DFT results

YSc2AlN4 (P2/m)
functional: vdW-DF-cx
remark: doubtful: the cell and its end members may not have kept one structure
energy of mixing ΔE_mix (reference states: YSc3N4 and YAl3N4, both in space group Cmmm): 67.69 meV per atom